β-Ga2O3, Be atom occupying a Ga lattice site complexed with an O-site vacancy (Be(Ga)–V(O)), charge -1, on the O site with 3 Ga at 1.84 to 1.94 Å and the Ga site with 6 O at 1.94 to 2.07 Å, atom: O with 1 Be at 1.61 Å and 3 Ga at 1.88 to 2.14 Å, 1.6 Å from the defect by PBEsol ΔSCF on r²SCAN geometries (remark: such values missed their lab check) → O 1s core-level shift relative to the same site in the perfect crystal -0.21 eV, O 1s core-level binding energy shift relative to the average over O sites in the perfect crystal -0.10 eV
tantalum silicide TaSi2 [P6222], K atom occupying a Si lattice site (K(Si)) by RPBE on r²SCAN geometries (remark: not checked against measurements) → K impurity formation energy, referenced to bulk K and bulk Si 6.68 eV
indium aluminum phosphide InAlP2 [P-4m2], Mg interstitial (Mg(i)) by DD-RSH-CAM → nearest-neighbour distance dNN of Mg (neighbour: P), charge +2 2.44 angstrom
wurtzite AlN [P63mc], Pd on Al's site, charge +2, spin 1/2, about Cs symmetry, nucleus: Al with 4 N at 1.87 to 1.96 Å, 3.21 Å from the atom with the most spin, mean of 2 alike by DFT-HSE06 (remark: the isotropic part lacks core polarization) → smallest-magnitude principal component of A(²⁷Al) 3.14 MHz, aluminum-27 A-tensor principal value ranked second by magnitude 3.75 MHz, ²⁷Al principal hyperfine constant Aii (largest in magnitude) 5.38 MHz
Si3H8* → SiH3SiHSiH3* + H* on Br-precovered, Si-terminated Mo3Si(110) (7.4 Br/nm²), cell cross-section 1.35 nm^2 by harmonic transition-state theory on RPBE//rev-vdW-DF2 (remark: the layer rearranges into a higher form than its reference, and a lower one may exist; the saddle has no imaginary mode on a rigid slab) → log10 of the reverse rate constant in s⁻¹ at 300 °C, per site at unit coverages 9.0
the aqueous cleavage of the Ti-N bond of Ti(OH)3-NH2 (a cluster model of the oxidised surface of a nitride of Ti) by H2O2 (keeping its O-O bond), 3 further explicit waters, etchant at 1 mol/L, a path on which the metal first binds the new group by r²SCAN-D4/SMD//B3LYP-D4 (remark: this method missed its lab check; in ωB97M-V/SMD it lies below a neighboring minimum, so is no barrier from that side; includes the metal's uptake of water; the metal may hold too few waters) → G(TS3, H transfer) − G(isolated reactants) at 25 °C -45.6 kJ mol⁻¹
amorphous GeO2 network, one triplet O2 molecule, at one cell's bottleneck, in a ring of 11 Ge and 11 O atoms, centred 1.84 Å from the nearest atom of the undisturbed glass, closest contact O to O 2.43 Å by PBE0-D3(BJ) on r²SCAN+rVV10 geometries (remark: not checked against measurements; a learned potential made the glass; the search can miss sites where the gas takes an electron or reacts; the barrier is only a lower bound for its path) → energy barrier for permeation from the gas phase to the highest saddle point on the most favourable path through the glass 1.22 eV, activation energy for diffusion, from the most stable site to the top of the easiest path through the glass 1.37 eV
amorphous InGaZnO_x (In/Ga/Zn molar ratio 3/2/1), Ga atom (bonded to 4 O; 3.31 Å from the defect) at an O vacancy holding one H (charge -1; as H on metal; the missing O was bonded to 3 In; nearest metals In at 1.9 Å, In at 2.0 Å, In at 2.4 Å, In at 3.0 Å and Ga at 3.5 Å) by LAK on r²SCAN geometries (remark: such values missed their lab check; a learned potential made the glass; metals trap two of the electrons, and in HSE06 such forms are almost never as stable as charge +1) → ⁷¹Ga quadrupole coupling C_Q (eQV_zz/h) 18.0 MHz
alpha-Al2O3 [R-3c], Ge atom occupying an Al lattice site complexed with a Hf atom occupying an Al lattice site (Ge(Al)–Hf(Al)), charge -1, spin 1/2, about C3 symmetry, nucleus: O with 2 Al at 1.78 to 1.79 Å and 1 Hf at 2.00 Å, 2.66 Å from the atom with the most spin, mean of 3 alike by DFT-HSE06 → ¹⁷O A_iso -4.10 MHz, ¹⁷O dipolar hyperfine coupling T (A∥ = a_iso + 2T) -2.86 MHz, ¹⁷O quadrupolar coupling constant CQ -3.58 MHz, electric field gradient asymmetry parameter 0.57, net spin within the atom's Voronoi cell 0.022 electrons, local p-channel spin population (PAW-sphere projection) 0.010 electrons
(0001) slab in vacuum with 6 cation layers cleaved from bulk wurtzite ZnO (space group P6_3mc), 3 each of F⁻ and H⁺ adsorbed on the positive and negative surfaces, respectively, per 2×2 cell of 36 Å² by LDA on r²SCAN+rVV10 geometries (remark: not checked against measurements; unsure, as the film's gap is nearly or fully closed in r2SCAN+rVV10; sensitive to the arrangement of H) → E_vac at the face with positive polarisation charge referenced to E_vac at the face with negative polarisation charge 5.57 eV
P-4m2 phase of Si3Ge with tellurium substituted for 0.694% of its silicon atoms (2.5×10²⁰ dopants per cm³), ordered-alloy crystal, periodically repeated neutral dopant, C2v site next to 2 Si and 2 Ge, fixed undoped r2SCAN cell, no spin–orbit coupling by DFT-r2SCAN (remark: not checked against measurements; another form is close in energy, and other methods may prefer it; its carriers are neither clearly free nor bound) → computed shift in bandgap energy from the undoped to the doped crystal (host-like band edges) -0.019 eV
decomposition of O3* to O2* + O* over Rh(111) in the presence of coadsorbed cyclopentadienyl (Cp) at 1.3 nm⁻², cell cross-section 1.57 nm^2 by harmonic transition-state theory on rev-vdW-DF2 (remark: this method missed its lab check on clean surfaces' barriers; no saddle, as the path falls straight to the products; may be too fast, as any rise to the separated fragments isn't counted; a reactant or product has no intact minimum) → log10 of the reverse rate constant in s⁻¹ at 300 °C, per site at unit coverages -6.3
gas-phase protolysis Ru(acac)2(CO)2 + H2O2 → Ru(acac)(OOH)(CO)2 + Hacac, Hacac: acetylacetone (enol), acac: acetylacetonate by transition-state theory with Eckart tunneling on ωB97M-V//ωB97X-D3(BJ) (remark: this method missed its lab check on rates; part of the path wasn't followed, so the barrier may be higher) → log₁₀ reaction probability per collision (100 °C, high-pressure limit) -11.1, log₁₀ reaction probability per collision (200 °C, high-pressure limit) -8.6, log₁₀ reaction probability per collision (300 °C, high-pressure limit) -7.7, log₁₀ reaction probability per collision (400 °C, high-pressure limit) -7.2
cubic Y2O3, vanadium atom occupying an Y lattice site, Y site, CN = 6 (O), d_avg = 2.28 Å, M = 1 μB (q = +1), 2 μB (q = 0) by DFT-HSE06 (remark: a real capture probably passes through an excited state; such barriers missed their lab check, and real ones can be far lower) → classical electron capture barrier at charge +1 from the configuration coordinate diagram 0.70 eV, activation barrier for capture of an electron at charge +1, Marcus model 0.73 eV
3C-SiC:Se (F-43m, 1.56% of C sites, [Se] = 7.6×10²⁰ cm⁻³), periodic dopants in the neutral charge state, lattice vectors of the r2SCAN-relaxed undoped host, spin-orbit effects omitted by TASK on r²SCAN geometries (remark: the same calculation in HSE06 missed its lab check) → computed shift in bandgap energy from the undoped to the doped crystal (host-like band edges) -0.112 eV
alpha-quartz SiO2, C atom occupying an O lattice site complexed with the K interstitial (C(O)–K(i)), net magnetization 1 μB (q = +2), 2 μB (q = +1), metastable geometry for q = +1 by HISS (remark: it has rearranged away from the named sites; a lower electronic state was found; such values missed their lab check) → vertical emission energy for radiative capture of an electron by the defect in charge state +2 1.65 eV, E_opt (vertical), hole photoionization to the valence band from charge +2 7.33 eV